Calculated properties

tetragonal Cs<sub>2</sub>TiBr<sub>5</sub>I (I4mm, no. 107), +1% (110) biaxial strain, out-of-plane dimension fixed; PBEsol; calculated smallest direct gap: 1.164 eV
SnSi3 (R3m), +1.6% biaxial strain in the (0001) plane; MN15-L; calculated smallest direct gap: 0.933 eV